LDA run on (010) Ge2SiN4 surface (P21/m, monoclinic), thickness t = 6.1 Å (remark: doubtful: it includes the strain energy of another functional's geometry) finished: surface energy = 2.46 J/m²
rev-vdW-DF2 run on AlSe (C2/m), neutral Al vacancy, 36-atom cell, Se-rich finished: formation energy = 1.36 eV
PBE+D3(BJ) run on 4H-tin disulfide, neutral S-site vacancy (V_S) (site 1 of 2), cell size N_atoms = 24 finished: mean outward shift of the defect site's first shell of neighbours = 0.012 Å, largest shift of a host atom = 0.672 Å
PBEsol run on KCoO2 (Cmme, orthorhombic), substitutional Sr impurity at the K site (Sr_K), substituted fraction x = 1/8 (remark: doubtful) finished: net spin moment of the cell = 0.159 μB, largest spin moment on one atom = 2.510 μB
r²SCAN run on In2GaAl3N6 (P3m1, trigonal), neutral In-on-Al antisite defect (In_Al) (site 2 of 3), 36-atom supercell, elemental reference states (remark: doubtful: it includes the strain energy of another functional's geometry) finished: formation energy = 2.61 eV
PBEsol run on GaAlAsSb (Pm, monoclinic), neutral As-on-Sb antisite defect (As_Sb) (site 3 of 4), 32-atom supercell, elemental reference states finished: formation energy = -0.34 eV
PBE run on PdInSn2 (P-3m1), (11-20) surface, 8.9 Å film (remark: doubtful: it includes the strain energy of another functional's geometry) finished: surface energy = 0.52 J/m²
PBEsol run on (11-20) GaAl4As4Sb surface (R3m, rhombohedral), thickness t = 8.2 Å finished: electron affinity = 4.28 eV
PBE run on In5GaAl2P8 (Amm2, orthorhombic) finished: density = 4.059 g/cm³, mean distance to the nearest neighbour = 2.448 Å, lattice constant a = 8.174 Å, lattice constant b = 8.175 Å, lattice constant c = 11.58 Å, mean distance from Ga to its 4 nearest neighbours = 2.422 Å
PBE0@PBE run on BiSbTe3 (P2/m), sheet, 1 layer finished: ionization energy = 5.60 eV
PBEsol+D3 run on TlGa3Ge4Te4 (Cm), sheet, 2 layers (remark: doubtful) finished: electron affinity = 4.29 eV
PW91 run on (100) Sr2HfZrO6 surface (I4/m, tetragonal), thickness t = 5.7 Å finished: computed band gap = 4.00 eV
LDA run on ScCu2InO4 (P-3m1), (11-20) surface, 6.4 Å film finished: mean distance to the nearest neighbour = 1.854 Å, distance between the film's outermost nuclei = 4.970 Å, shortest distance between two atoms = 1.787 Å
PBEsol run on CaC2-type lanthanum dicarbide, substitutional Ba impurity at the La site (Ba_La), substituted fraction x = 1/8 finished: lattice constant a = 3.932 Å, lattice constant c = 6.596 Å, mean distance from the doped site to its 10 nearest neighbours = 2.905 Å, change in volume per atom = 3.251 %
PET-OMAD-S (machine-learned potential) run on Ga2Al2As3Sb (Pmm2, orthorhombic) finished: shear modulus (Hill average) = 34.52 GPa, Young's modulus (Hill average) = 87.03 GPa, Poisson's ratio (Hill average) = 0.261, Vickers hardness (empirical estimate) = 5.213 GPa, longitudinal speed of sound in a polycrystal = 4.800 km/s, transverse speed of sound in a polycrystal = 2.731 km/s
LDA run on SnSiO4 (C2) (remark: doubtful: it includes the strain energy of another functional's geometry) finished: formation energy = -2.25 eV per atom
r²SCAN run on NbP2 (C2/m), (100) surface, 15.4 Å film finished: mean distance to the nearest neighbour = 2.420 Å, distance between the film's outermost nuclei = 13.90 Å, shortest distance between two atoms = 2.166 Å
r²SCAN run on GaAl5N3As3 (P3m1, trigonal), substitutional Se impurity at the As site (Se_As) (next to 4 Al), substituted fraction x = 1/12 finished: lattice constant a = 3.573 Å, lattice constant c = 17.38 Å, mean distance from the doped site to its 4 nearest neighbours = 2.473 Å, change in volume per atom = 0.438 %
PBEsol run on Li2RhGa (F-43m, cubic) finished: density of states within about 0.2 eV of the Fermi level = 0.327 states/eV per atom, mean Fermi velocity = 7.820 10⁵ m/s
MACE-MPA-0+D3(BJ) (machine-learned potential) run on In2AlGaO6 (R3, rhombohedral) finished: bulk modulus = 188 GPa
PBE run on (110) Pb5Se3Te2 surface (C2/m, monoclinic), thickness t = 8.3 Å finished: electron affinity = 3.71 eV
LDA run on CoCrS2Br2 (Pmm2), sheet, 1 layer (remark: doubtful: it includes the strain energy of another functional's geometry) finished: formation energy = -0.73 eV per atom
r²SCAN run on C14 Mg2Y finished: density of states within about 0.4 eV of the Fermi level = 0.966 states/eV per atom
LDA run on (100) Fe2GaAs surface (P21, monoclinic), thickness t = 4.5 Å (remark: doubtful) finished: mean distance to the nearest neighbour = 2.272 Å, distance between the film's outermost nuclei = 3.134 Å, shortest distance between two atoms = 2.228 Å
vdW-DF run on (001) C49 hafnium digermanide surface, thickness t = 5.6 Å (remark: doubtful) finished: density of states within about 0.2 eV of the Fermi level = 0.483 states/eV per atom
PBEsol run on WCoIr (Imma, orthorhombic) finished: formation energy = 0.03 eV per atom
LDA run on (100) Ge4Si surface (C2/m, monoclinic), 17.2 Å layer with hydrogen surface passivation finished: electron affinity = 3.58 eV
r2SCAN+rVV10 run on γ-triphosphorus pentanitride finished: computed widest gap near the Fermi level = 3.241 eV, computed gap between filled and empty levels = 3.241 eV; vs observed: P3N5 (amorphous): optical gap 5.1 eV (film, approximate value)
rSCAN run on (100) Te5Se surface (P2, monoclinic), thickness t = 5.8 Å finished: electron affinity = 4.86 eV
r²SCAN run on (001) C54 titanium disilicide surface, thickness t = 6.4 Å finished: density of states within about 0.2 eV of the Fermi level = 0.796 states/eV per atom
PBE+D4 run on AuCu2AsSe2S2 (Cmm2) finished: density of states within about 0.4 eV of the Fermi level = 0.521 states/eV per atom, energy of mixing from AuCu2AsS4 and AuCu2AsSe4 in the P-42m structure = 2.264 meV/atom
MACE-MPA-0 (machine-learned potential) run on K3NaTeSeO8 (P3m1, trigonal) (remark: doubtful: the cell and its end members may not have kept one structure) finished: energy of mixing from K3NaSe2O8 and K3NaTe2O8 in the P-3m1 structure = 6.996 meV/atom